First-principles data

hexagonal Rb5NaAl3O3(BO3)3 in No. 174 by DFT (r2SCAN) -> ρ 3.01 g/cm³, E_compound − E_competing phases 98 meV per atom, cohesive energy of the solid 5.35 eV per atom
rhombohedral YHf6Pt7Ge7 in No. 146 by DFT (r2SCAN) -> ρ 12.21 g/cm³, E_compound − E_competing phases 38 meV per atom, cohesive energy of the solid 6.26 eV per atom, density of states at the Fermi level 0.26 per eV per atom
Li2Zr3Ta2C4N2 in P-3m1 by DFT (r2SCAN) -> ρ 8.13 g/cm³, E_compound − E_competing phases 146 meV per atom, cohesive energy of the solid 6.77 eV per atom, density of states at the Fermi level 0.19 per eV per atom
tetragonal K2Pt3Ge4 in No. 139 by r2SCAN+rVV10 -> ρ 8.06 g/cm³, E_compound − E_competing phases 106 meV per atom, cohesive energy of the solid 4.39 eV per atom, density of states at the Fermi level 0.38 per eV per atom
cubic Rh2GaAl in No. 225 by DFT (r2SCAN) -> ρ 9.41 g/cm³, E_compound − E_competing phases 2 meV per atom, cohesive energy of the solid 5.27 eV per atom, density of states at the Fermi level 0.25 per eV per atom
hexagonal lanthana in No. 164 by DFT (r2SCAN) -> ρ 6.58 g/cm³, E_compound − E_competing phases -448 meV per atom, cohesive energy of the solid 6.96 eV per atom [measured: density = 6.51 g/cm³ (approximate), cohesive energy = 6.98 eV per atom (atomization enthalpy at 298 K, from measured heats, thermochemical cycle)]
monoclinic nickel metavanadate in No. 10 by r2SCAN+U -> ρ 3.97 g/cm³, E_compound − E_competing phases 20 meV per atom
orthorhombic KNaBaCu4O8 in No. 59 by r2SCAN+U -> ρ 4.16 g/cm³, E_compound − E_competing phases 32 meV per atom
tetragonal InAlSb2 in No. 122 by r2SCAN+rVV10 -> ρ 5.05 g/cm³, E_compound − E_competing phases -2 meV per atom, cohesive energy of the solid 3.22 eV per atom
monoclinic CsC9 in No. 12 by DFT (r2SCAN) -> ρ 2.79 g/cm³, E_compound − E_competing phases -1 meV per atom, cohesive energy of the solid 6.99 eV per atom, density of states at the Fermi level 0.19 per eV per atom
rhombohedral Hf3Pt2C2 in No. 166 by DFT (r2SCAN) -> ρ 15.04 g/cm³, E_compound − E_competing phases 233 meV per atom, cohesive energy of the solid 7.42 eV per atom, density of states at the Fermi level 0.45 per eV per atom
monoclinic Cd3Se2S in No. 9 by r2SCAN+rVV10 -> ρ 5.36 g/cm³, E_compound − E_competing phases 3 meV per atom, cohesive energy of the solid 2.82 eV per atom
monoclinic SrCa4O5 in No. 12 by DFT (r2SCAN) -> ρ 3.77 g/cm³, E_compound − E_competing phases 20 meV per atom, cohesive energy of the solid 5.58 eV per atom
rhombohedral LiSr7Bi3Te3 in No. 146 by r2SCAN+rVV10 -> ρ 5.47 g/cm³, E_compound − E_competing phases 87 meV per atom, cohesive energy of the solid 3.59 eV per atom
orthorhombic SrPt5Ge2 in No. 71 by DFT (r2SCAN) -> ρ 14.14 g/cm³, E_compound − E_competing phases 6 meV per atom, cohesive energy of the solid 5.41 eV per atom, density of states at the Fermi level 0.31 per eV per atom
orthorhombic NdNi4B in No. 74 by DFT (r2SCAN) -> ρ 8.57 g/cm³, E_compound − E_competing phases -16 meV per atom, density of states at the Fermi level 0.43 per eV per atom